With HSE06, we obtain for a phosphorus-on-nitrogen substitution (PN) in β-Si₃N₄ (charge -1, spin 1/2, on the N site with 3 Si at a mean 1.74 Å, about C1 symmetry) (remark: this charge is never the stable one) a sum of N atomic spin populations of 0.36 electrons, a sum of P atomic spin populations of 0.01 electrons and a sum of Si atomic spin populations of 0.64 electrons.
With HSE06, we obtain for a titanium-on-silicon substitution (TiSi) in sinoite (Si₂N₂O) (charge -2, spin 1, about C1 symmetry) (remark: this charge is never the stable one; the ground state is unsure) a sum of N atomic spin populations of 0.20 electrons, a sum of O atomic spin populations of 0.05 electrons, a sum of Si atomic spin populations of 0.11 electrons and a sum of Ti atomic spin populations of 1.64 electrons.